Task: estimate the r²SCAN result for the orthorhombic Ta3O7F(100) surface [Cmmm] (2 O termination above Ta3O3F, from the bulk band edges).
Answer: EA 5.25 eV

Task: estimate the r2SCAN+U result for a (10-11) slab of rhombohedral TiVO3 (titanium vanadium oxide) [R3c] (half a plane of O termination above V, O and Ti, from the bulk band edges).
Answer: EA 2.49 eV